Calculated properties

compound & space group & measured & method & result \\
\hline
Hg4ZnSe5 & R3m & - & r2SCANh & theoretical density 7.51 g cm⁻³; E_hull (compound itself excluded from the hull) 20 meV atom⁻¹ \\
Zr2Ti2C3 & C2/m & - & r2SCAN meta-GGA & theoretical density 5.56 g cm⁻³; E_hull (compound itself excluded from the hull) 15 meV atom⁻¹; cohesive energy 7.15 eV per atom; total DOS at the Fermi energy 0.38 per eV per atom \\
Sc2Co3Al & R-3m & - & r2SCAN+rVV10 & theoretical density 5.60 g cm⁻³; E_hull (compound itself excluded from the hull) 13 meV atom⁻¹; cohesive energy 4.89 eV per atom; total DOS at the Fermi energy 0.59 per eV per atom \\
AgAl3As2Te2 & Cmm2 & - & r2SCAN+rVV10 & theoretical density 4.71 g cm⁻³; E_hull (compound itself excluded from the hull) 104 meV atom⁻¹; cohesive energy 3.59 eV per atom \\
Pt5SiSb & P4/mmm & - & r2SCAN meta-GGA & theoretical density 16.55 g cm⁻³; E_hull (compound itself excluded from the hull) 58 meV atom⁻¹; cohesive energy 5.53 eV per atom; total DOS at the Fermi energy 0.43 per eV per atom \\
SrRh2Al3 & P6/mmm & - & r2SCAN meta-GGA & theoretical density 5.67 g cm⁻³; E_hull (compound itself excluded from the hull) 143 meV atom⁻¹; cohesive energy 4.63 eV per atom; total DOS at the Fermi energy 0.54 per eV per atom \\
PtGaSn & F-43m & - & r2SCAN+rVV10 & theoretical density 10.75 g cm⁻³; E_hull (compound itself excluded from the hull) -2 meV atom⁻¹; cohesive energy 4.75 eV per atom; total DOS at the Fermi energy 0.30 per eV per atom \\
BaTiN2 & Cmce & - & r2SCAN meta-GGA & theoretical density 4.97 g cm⁻³; E_hull (compound itself excluded from the hull) 21 meV atom⁻¹; cohesive energy 5.57 eV per atom \\
MgAl2S4 & Pnma & - & r2SCAN+rVV10 & theoretical density 2.57 g cm⁻³; E_hull (compound itself excluded from the hull) -28 meV atom⁻¹; cohesive energy 4.50 eV per atom \\
GeSb2Te4 & R3m & GeSb2Te4 (stable, layered, R-3m): density 6.467 g/cm³ (calculated from lattice parameters) & r2SCAN+rVV10 & theoretical density 6.30 g cm⁻³; E_hull (compound itself excluded from the hull) 15 meV atom⁻¹; cohesive energy 2.91 eV per atom \\
Ag2TiTeO6 & R3 & - & r2SCAN+rVV10 & theoretical density 6.24 g cm⁻³; E_hull (compound itself excluded from the hull) 2 meV atom⁻¹; cohesive energy 4.60 eV per atom \\
Ba4O3 & R-3m & - & r2SCAN+rVV10 & theoretical density 5.49 g cm⁻³; E_hull (compound itself excluded from the hull) 45 meV atom⁻¹; cohesive energy 4.86 eV per atom; total DOS at the Fermi energy 0.40 per eV per atom \\
orthorhombic CdP2 & - & density 4.19 g/cm³ (α, single crystal, directly measured density) & r2SCAN+rVV10 & theoretical density 4.18 g cm⁻³; E_hull (compound itself excluded from the hull) -29 meV atom⁻¹; cohesive energy 2.98 eV per atom \\
CaCO3 & P-1 & CaCO3 (R-3c): cohesive energy 2849.3 kJ/mol (298 K, enthalpy of atomisation at 298.15 K); CaCO3 (calcite (Iceland spar), R-3c): density 2.7 g/cm³ (290 K) & r2SCAN meta-GGA & theoretical density 2.77 g cm⁻³; E_hull (compound itself excluded from the hull) 7 meV atom⁻¹; cohesive energy 6.05 eV per atom \\
Sr8Mn4SnGe7O4S24 & Cm & - & r2SCAN meta-GGA & theoretical density 3.46 g cm⁻³; E_hull (compound itself excluded from the hull) 1 meV atom⁻¹; cohesive energy 4.38 eV per atom \\
witherite (BaCO3) & Pnma & density 4.3 g/cm³ (synthetic) & r2SCAN+rVV10 & theoretical density 4.40 g cm⁻³; E_hull (compound itself excluded from the hull) -390 meV atom⁻¹; cohesive energy 6.19 eV per atom \\